Calculated properties

Compound	Space group	Case	Functional	Remark	Result
gas-phase dissociative electron attachment e⁻ + SiI(OMe) → Si(OMe) + I⁻	-	-	CCSD(T)//ωB97X-D3(BJ)	not checked against measurements	thermochemical threshold energy at 0 K 0.14 eV
tantalum	Im-3m	surface step with line direction [001] on the (110) plane, unreconstructed, one layer high, from the vicinal (210) surface with terraces 7.0 Å wide	r2SCAN+rVV10 on rescaled PBEsol geometries	this method missed its lab check	step formation energy per period 489 meV; step formation energy per length 148.1 meV/Å
single Zn adatom on a free-standing pristine 1H-NbS₂ monolayer	-	where it lands	rev-vdW-DF2	the same calculation in r2SCAN+rVV10 missed its lab check	distance from the sheet's mid-plane 2.78 Å
one He atom on free-standing monolayer 1H-WSe2 with two Se vacancies, one in each face and as close as they can be	-	-	rev-vdW-DF2 on r2SCAN+rVV10 geometries	r2SCAN+rVV10 missed its lab check on the few such cases measured	adsorption energy (in its physisorption well, negative if bound) -0.035 eV
zinc-blende AlP	F-43m	Sn on Al's site, charge +1	DFT-r2SCAN	-	distance from Sn to P (the 4 nearest P) 2.50 Å; stretching force constant between Sn and P (the 4 nearest P) 7.3 eV/Å²
Zn-Hf co-doped wurtzite AlN with 8.33% Zn and 8.33% Hf on the cation sites	-	stress-free, one quasi-random Al40Zn4Hf4N48 cell	r2SCAN+rVV10	-	volume per cation site 21.67 Å³; c/a ratio 1.584; mean internal parameter u 0.3852
interstitial H in the SiO₂/Si(111) interface region	-	9.0 Å into the Si from interface 2, bonded to 2 Si at charge +1, bonded to 1 Si at charge -1	DFT-HSE06	one site in one model	net spin moment (charge state 0) 1 μB; length of the H atom's shortest bond, to Si (charge state 0) 1.609 Å; intrinsic atomic orbital (IAO) charge of the H atom (charge state 0) -0.11 e; largest Hirshfeld spin of one atom, on Si (charge state 0) 0.20 μB
platinum	Fm-3m	freestanding [111]-oriented nanowire, 0.93 nm in diameter,, 31 atoms per repeat	DFT-PBEsol	-	mean change in bond length on relaxing from the ideal cut -1.7 %; largest distance between nuclei across the wire 8.0 Å
(CH3)3CNH2 adsorbed on Mo(111)	-	-	r2SCAN+rVV10//rev-vdW-DF2	the same calculation in rev-vdW-DF2 missed its lab check	adsorption energy (negative if bound) -1.53 eV; formation energy (against CH4(g), NH3(g) and H2(g)) 1.40 eV
polar Pca2₁ HfO₂ with cation-site fractions of 3.12% Y and 3.12% Ta	-	stress-free, one quasi-random Hf30YTaO64 cell, uniform polarization reversal through the tetragonal structure	DFT-r2SCAN	the same calculation in r2SCAN+rVV10 missed its lab check; real films switch at far lower fields	intrinsic coercive field from the path's steepest slope (forward) 18.0 MV/cm; intrinsic coercive field from the path's steepest slope (backward) 17.4 MV/cm
the aqueous cleavage of the Si-Sb bond of SiH2(OH)-SbH2 (a cluster model of antimony-doped silicon) by HF2⁻	-	3 further explicit waters, etchant at 1 mol/L, associative path	DLPNO-CCSD(T)/CBS//B3LYP-D4 plus ωB97M-V/SMD solvation	this method missed its lab check; the vibrations don't confirm a saddle	Gibbs energy of the first transition state relative to the separated reactants (Si-F forms, 25 °C) 54.8 kJ/mol
single Ag atom on free-standing graphene with a V_C monovacancy, 4% biaxial tensile strain	-	where it lands	r2SCAN+rVV10	this method missed its lab check	distance from the sheet's mid-plane 1.35 Å
PtSn₄ intermetallic	Ccce	r2SCAN structure, axes c < a < b	r2SCAN + SOC	-	ballistic conductance per area (across the (111) plane) 0.266 ×10¹⁵ S/m²
monoclinic gallium oxide	-	Hg-for-Ga substitution, on the Ga site with 6 O neighbours at a mean 2.00 Å, net spin 1 μB at charge 0 and 0 μB at charge -1	DFT-r2SCAN	such values missed their lab check	relaxation energy (charge 0, from the geometry of charge -1) 0.75 eV; Huang Rhys factor (charge 0, from the geometry of charge -1) 24; effective phonon energy (charge 0, along the 0/-1 configuration coordinate) 23 meV; relaxation energy (charge -1, from the geometry of charge 0) 0.89 eV; Huang Rhys factor (charge -1, from the geometry of charge 0) 29; effective phonon energy (charge -1, along the 0/-1 configuration coordinate) 24 meV
pristine wurtzite ZnO(10-10)	-	reaction Zn* + 2 HCl(g) + 2 CO(g) → Zn vacancy holding 2 H + ZnCl2(CO)2(g) at a top Zn atom (originally bonded to 3 O), 1.34 nm² cell	RPBE//r2SCAN+rVV10	not checked against measurements	overall reaction energy per atom removed -1.62 eV
gas-phase reaction Ni(CO)3(PEt3) → Ni(CO)2(PEt3) + CO	-	-	CCSD(T)//PBE0-D3(BJ)	the program warned about an electronic state	bond dissociation enthalpy at 298 K 138.2 kJ/mol